With ωB97X-D3(BJ), we obtain for an intermediate formed when MoBr4 undergoes gas-phase ligand exchange with AlI3 to yield MoBr3I and AlBrI2 (spin multiplicity 3, containing both old and new bonds) a distance between the Al and Br atoms that become bonded in the reaction of 2.34 Å and a MBO of the Al–Br bond that forms in the reaction of 0.80.
Calculations on a CuInP2S6-type CuGaP2S6 monolayer (in a form with the mobile ion in the middle plane, moved towards the other metal, on the polar form's lattice) with LDA (remark: not checked against measurements) yield a relative energy with respect to the polar structure of 183.23 meV per 10-atom cell.
Calculations on the metal atom (of those within 4 Å) whose 1s level changes most at interstitial H (charge +1) in amorphous oxide with a metal composition of In:Ga:Zn = 4:1:1 with LAK ΔSCF on r²SCAN geometries (remark: not checked against measurements; a learned potential made the glass; some sites include a lasting rearrangement of the glass) yield a 1σ spread of the Zn 2p core-level binding-energy shift over 4 sites where that atom is Zn of 0.45 eV.
With PBEsol on HSE06 geometries, we obtain for Al on C's site next to O on C's site in C (Fd-3m) (charge 0, spin 1/2, about Cs symmetry, nucleus: C with 4 C at 1.50 to 1.55 Å, 1.5 Å from the atom with the most spin) an A_iso(¹³C) of -16.6 MHz, an anisotropic ¹³C HFC A_aniso (A∥ = A_iso + 2A_aniso) of -1.03 MHz and a N↑ − N↓ in the atom's Voronoi cell of 0.001 electrons.